r2SCAN+rVV10 gives the reaction O-Mn(iPr-amd)* + H2O + H2O → O-Mn(OH)* + HiPr-amd + H2O (co-reactant's ligand exchange; following O-H* + Mn(iPr-amd)2 → O-Mn(iPr-amd)* + HiPr-amd; the grafted Mn is bonded to one O and one OH of the surface; iPr-amd = N,N'-diisopropylacetamidinato) on α-cristobalite SiO2(101) surface with a single-silanol density of 4.9 nm⁻² (1.63 nm² cell) (remark: this method missed its lab check on barriers; a barrierless path may exist; a lower path may exist) an activation barrier (from the adsorbed state) of 0.56 eV, a transition-state energy (relative to the separated reactants) of -0.83 eV, a reverse barrier (from the adsorbed products) of 0.66 eV and an overall barrier (largest rise from any state to a later one, desorption included) of 2.17 eV. r2SCAN+rVV10 gives the etch step (*Si)(*SiH)SiCl2 + HCl(g) → (*Si)SiCl3 + *SiH2 (HCl breaking the Si-Si chain bond; once the site has reacted with 1 HCl) on Si(110) with a monolayer of H (one on each outermost Si atom) (1.25 nm² cell) (remark: this method missed its lab check on barriers) an activation barrier (from the adsorbed state) of 1.64 eV. RPBE//r2SCAN+rVV10 predicts that the etch step (*Ge)(*Si)GeH2 → the surface without it + GeH2(g) (GeH2 leaving; once the site has reacted with 1 H2) on (2×1)-reconstructed Si0.5Ge0.5(100) surface with each dimer atom terminated by one hydrogen atom (at the Ge that starts bonded to H at 1.53, H at 1.54, Si at 2.39 and Ge at 2.43 Å, whose 2.39 Å bond breaks, whose 2.43 Å bond breaks, 1.22 nm² cell) (remark: r2SCAN+rVV10 missed its lab check on barriers; no saddle was found; one random arrangement of the alloy) has an activation barrier of 2.94 eV. r2SCAN+rVV10 gives the etch step (*Ge)SiH2F + HF(g) + H2O(g) → *GeH + H2O(g) + SiH2F2(g) (HF breaking the last Si-Ge back bond, with H2O as the proton's relay) on Ge(111) with a monolayer of H (one on each outermost Ge atom) (1.25 nm² cell) (remark: this method missed its lab check on barriers) an activation barrier (from the adsorbed state) of 0.70 eV, a transition-state energy (relative to the separated reactants) of -0.12 eV and a reverse barrier (from the adsorbed products) of 1.47 eV. rev-vdW-DF2//r2SCAN+rVV10 gives the reaction Ta-N-H* + AlCl3 → Ta-N-AlCl2* + HCl (next cycle's ligand exchange; following N-H* + TaCl5 → N-TaCl4* + HCl and then N-TaCl4* + NH3 → N-TaCl3(NH2)* + HCl and then N-TaCl3(NH2)* + NH3 → N-TaCl2(NH2)2* + HCl and then N-TaCl2(NH2)2* + NH3 → N-TaCl(NH2)3* + HCl and then N-TaCl(NH2)3* + NH3 → N-Ta(NH2)4* + HCl; the grafted Ta is bonded to one NH of the surface) on β-Si3N4(0001) surface with 6.0 NH2/nm² and 6.0 NH/nm² (1.50 nm² cell) (remark: r2SCAN+rVV10 missed its lab check on barriers; a higher saddle may lie on the way; a lower path may exist) an activation barrier (from an intermediate) of 1.28 eV, a transition-state energy (relative to the separated reactants) of -1.40 eV and a reverse barrier (from the adsorbed products) of 0.98 eV. RPBE//r2SCAN+rVV10 predicts that the reaction NH3 → NH2* + H* (dissociative adsorption) on bare wurtzite ZnO(10-10) (1.34 nm² cell) (remark: r2SCAN+rVV10 missed its lab check on barriers) has an activation barrier (from the adsorbed state) of 0.85 eV, a transition-state energy (relative to the separated reactants) of -0.09 eV and a reverse barrier of 0.11 eV. r2SCAN+rVV10 gives the reaction NH2* → NH* + H* (decomposition of an adsorbed fragment; the group's H moves to a surface N atom that is three or more bonds from its site, and its N atom bonds to a surface In atom that is two bonds from its site) at two bonded surface atoms (In-NH2 and N-H) on InN (11-20) surface, otherwise clean (1.40 nm² cell) (remark: this method missed its lab check on barriers) an activation barrier of 1.01 eV and a reverse barrier of 0.24 eV. RPBE//r2SCAN+rVV10 predicts that the ligand transfer F* + B(CH3)3 → CH3* + BF(CH3)2, which hands CH3 to a top Al atom (originally bonded to 5 F) on a-AlF3 (1.39 nm² cell) (remark: r2SCAN+rVV10 missed its lab check on barriers; a higher saddle may lie on the way; one site of one small amorphous model) has an activation barrier (from the adsorbed state) of 0.79 eV, a transition-state energy (relative to the separated reactants) of 1.06 eV, a reverse barrier (from the adsorbed products) of 0.66 eV and an overall barrier (largest rise from any state to a later one, desorption included) of 1.06 eV. r2SCAN+rVV10 gives the reaction H2O(g) → OH* + H* (dissociative adsorption; OH goes to the In atom and H to the P atom) at two bonded surface atoms (bare In and bare P) on (111)A-oriented InP with a clean 2×2 surface (1.80 nm² cell) (remark: this method missed its lab check on barriers) an activation barrier (from the adsorbed state) of 1.10 eV, a transition-state energy (relative to the separated reactants) of 0.54 eV and a reverse barrier of 0.87 eV. r2SCAN+rVV10 gives the reaction O-H* + InMe3 → O-InMe2* + CH4 (first ligand exchange) on hydroxylated monoclinic HfO2(-111) with 2.3 terminal OH, 2.3 bridging OH and 2.3 H2O per nm² (1.31 nm² cell) (remark: this method missed its lab check on barriers; other bonds change too) an activation barrier (from the adsorbed state) of 0.58 eV and an overall barrier (largest rise from any state to a later one, desorption included) of 0.58 eV. RPBE//r2SCAN+rVV10 predicts that the reaction O-Sn(OMe)3* + H2O → O-Sn(OH)(OMe)2* + MeOH (co-reactant's ligand exchange; following O-H* + Sn(OMe)4 → O-Sn(OMe)3* + MeOH; the grafted Sn is bonded to two O of the surface) on hydroxylated bixbyite In2O3(111), with 3.4 bridging OH per nm² (1.78 nm² cell) (remark: r2SCAN+rVV10 missed its lab check on barriers; the barrier may be largely the molecule's release from another site) has an activation barrier (from the adsorbed state) of 0.75 eV, a transition-state energy (relative to the separated reactants) of 0.10 eV, a reverse barrier (from the adsorbed products) of 0.08 eV and an overall barrier (largest rise from any state to a later one, desorption included) of 0.75 eV. RPBE//r2SCAN+rVV10 predicts that the reaction O-H* + Zr(OMe)4 → O-Zr(OMe)3* + MeOH (first ligand exchange) on hydroxylated α-Al2O3(0001), with 15.3 bridging OH per nm² (1.37 nm² cell) (remark: r2SCAN+rVV10 missed its lab check on barriers) has an activation barrier (from the adsorbed state) of 0.34 eV, a transition-state energy (relative to the separated reactants) of 0.62 eV, a reverse barrier (from the adsorbed products) of 0.62 eV and an overall barrier (largest rise from any state to a later one, desorption included) of 0.62 eV. rev-vdW-DF2//r2SCAN+rVV10 predicts that the reaction I* + H* → HI(g) (recombinative desorption) at neighbouring atoms of two dimers in one row (Ge-I and Sn-H) on otherwise hydrogen-covered germanium (001)-(2×1) surface (2.56 nm² cell) (remark: r2SCAN+rVV10 missed its lab check on barriers; no saddle was found) has an activation barrier of 1.82 eV. HSE06-D3(BJ)//r2SCAN+rVV10 gives the reaction NH3(g) + CH3* → NH2* + CH4(g) (exchange with a surface group; the molecule's H atom bonds to the surface group's C atom, and the rest of the molecule stays on the surface) at a surface Ga atom on otherwise clean GaN(10-10), one Si in the nearest like top site (not bonded to the site) (a neighbouring N bears H, 1.32 nm² cell) (remark: not checked against measurements; a barrierless path may exist; its electronic state is in doubt) an activation barrier (from the adsorbed state) of 1.13 eV, a transition-state energy (relative to the separated reactants) of -0.84 eV and a reverse barrier (from the adsorbed products) of 0.47 eV. HSE06-D3(BJ)//r2SCAN+rVV10 predicts that the ligand transfer O* + SiF4 → O-SiF3* + F*, which hands F to a top Ti atom (originally bonded to 5 O) on clean rutile TiO2(110) surface (1.15 nm² cell) (remark: not checked against measurements; sensitive to the slab's thickness) has an activation barrier (from the adsorbed state) of 0.36 eV, a transition-state energy (relative to the separated reactants) of -0.29 eV, a reverse barrier of 1.33 eV and an overall barrier (largest rise from any state to a later one) of 0.36 eV. rev-vdW-DF2//r2SCAN+rVV10 gives the ligand transfer F* + AlCl(CH3)2 → Cl* + AlF(CH3)2, which hands Cl to a top Zr atom (originally bonded to 6 F) on a-ZrF4 (1.39 nm² cell) (remark: r2SCAN+rVV10 missed its lab check on barriers; a higher saddle may lie on the way; a lower path may exist; one site of one small amorphous model) an activation barrier (from the adsorbed state) of 0.42 eV, a transition-state energy (relative to the separated reactants) of -0.86 eV and a reverse barrier (from the adsorbed products) of 0.36 eV.